Within HISS, a substitutional In impurity next to a substitutional In impurity in germanium-I (total magnetic moment 1 μB for q = -1 and 0 μB for q = -2) (remark: the pair isn't bound at some charges; such values missed their lab check) is found to have a ΔE$_{rel}$ at q = -1, initial geometry q = -2 of 0.17 eV, a Huang–Rhys factor in charge state -1, starting from the geometry of charge state -2 of 11, an energy of the effective phonon mode at charge -1, 1D configuration coordinate for the -1/-2 transition of 16 meV, a ΔE$_{rel}$ at q = -2, initial geometry q = -1 of 0.18 eV, a Huang–Rhys factor in charge state -2, starting from the geometry of charge state -1 of 10 and an energy of the effective phonon mode at charge -2, 1D configuration coordinate for the -1/-2 transition of 18 meV.